When the (010) surface of Ta3CN2 in Amm2 (18.4 Å film) is calculated with DFT (r2SCAN) (remark: doubtful: it includes the strain energy of another functional's geometry), the surface energy γ is 3.27 J/m2. When the (0001) surface of corundum-type In2O3 in R-3c (4.8 Å film) is calculated with DFT (PBEsol), the surface energy γ is 1.25 J/m2. We ran MACE-MPA-0 (machine-learned potential) on the (0001) surface of alpha-Ga2O3 in R-3c (11.2 Å film) and found that its surface energy γ is 0.99 J/m2. When a (11-20) slab of GaAlP2 in No. 160 (slab thickness = 11.6 Å) is calculated with PET-OMat-S (machine-learned potential), the surface energy γ is 0.82 J/m2. When a (010) slab of Ta3Nb2C5 in No. 71 (slab thickness = 6.7 Å) is calculated with PET-OMat-S (machine-learned potential), the surface energy γ is 1.20 J/m2. When a (11-20) slab of ScTaC2 in No. 166 (slab thickness = 6.3 Å) is calculated with PET-MAD-S 1.6 (machine-learned potential), the surface energy γ is 3.15 J/m2. When a (010) slab of NbW2Mo3 in No. 35 (slab thickness = 4.5 Å) is calculated with DFT (PBE), the surface energy γ is 2.76 J/m2. We ran MACE-MPA-0 (machine-learned potential) on a (100) slab of Ca3Au in No. 62 (slab thickness = 7.8 Å) and found that its surface energy γ is 0.50 J/m2. We ran PET-MAD-S 1.6 (machine-learned potential) on a (100) slab of VWMoSi6 in No. 42 (slab thickness = 4.5 Å) and found that its surface energy γ is 2.24 J/m2. We ran DFT (PBE) on the (010) surface of TaWGe2Si2 in Amm2 (9.3 Å film) (remark: doubtful: it includes the strain energy of another functional's geometry) and found that its surface energy γ is 1.91 J/m2. When the (001) surface of MnFe2Ni3 in P2/m (12.2 Å film) is calculated with DFT (PBEsol), the surface energy γ is 2.53 J/m2. We ran DFT-LDA on a (100) slab of Ca2Au2Pb in No. 127 (slab thickness = 7.9 Å) and found that its surface energy γ is 1.17 J/m2. When the (100) surface of HfZrAl6 in I4mm (4.0 Å film) is calculated with DFT (PBEsol), the surface energy γ is 1.89 J/m2. When the (001) surface of rock-salt LiCl in Fm-3m (15.4 Å film) is calculated with DFT-LDA (remark: doubtful: it includes the strain energy of another functional's geometry), the surface energy γ is 0.31 J/m2. We ran PET-OMAD-S+D3(BJ) (machine-learned potential) on a (11-20) slab of InGaAlN3 in No. 156 (slab thickness = 4.9 Å) and found that its surface energy γ is 2.10 J/m2. We ran DFT (PBEsol) on a (001) slab of tetragonal lead tungstate (slab thickness = 11.9 Å) and found that its surface energy γ is 0.29 J/m2. When a (10-10) slab of ThRhGa in No. 189 (slab thickness = 6.1 Å) is calculated with DFT (PBEsol), the surface energy γ is 1.63 J/m2. We ran PET-OMat-S (machine-learned potential) on the (11-20) surface of CdZnSSe in R3m (10.0 Å film) and found that its surface energy γ is 0.19 J/m2. When the (11-20) surface of PbSnSSe in R3m (8.5 Å film) is calculated with PET-OMat-S (machine-learned potential), the surface energy γ is 0.17 J/m2. When a (110) slab of B2 nickel monoaluminide in No. 221 (slab thickness = 4.0 Å) is calculated with DFT (PBEsol), the surface energy γ is 1.89 J/m2. When the (11-20) surface of In3NAsSb in P3m1 (8.3 Å film) is calculated with SevenNet-0 (machine-learned potential), the surface energy γ is 0.11 J/m2. We ran DFT (PBEsol) on a (110) slab of niobium phosphide in No. 109 (slab thickness = 8.2 Å) and found that its surface energy γ is 2.50 J/m2. When a (0001) slab of NaMo3S3 in No. 176 (slab thickness = 4.4 Å) is calculated with DFT (PBE), the surface energy γ is 0.95 J/m2. When a (001) slab of monoclinic silver telluride (slab thickness = 15.2 Å) is calculated with DFT (PBEsol), the surface energy γ is 0.49 J/m2.